With r²SCAN, we obtain for Ru$_4$Al$_3$B$_2$ [P4/mmm] a volume of 11.7 Å³ per atom.
Calculations on ordered Hf$_{0.25}$Zr$_{0.75}$Mo$_2$O$_8$ [C2] with r2SCANh yield a formation energy of -2.52 eV per atom.
Calculations on Pb$_5$Bi$_2$S$_8$ [P$\bar{3}$m1] with r²SCAN yield a volume of 26.8 Å³ per atom.
Calculations on ZrTiTe4 [P2/m] with r2SCAN+rVV10 yield a formation energy of -0.93 eV per atom.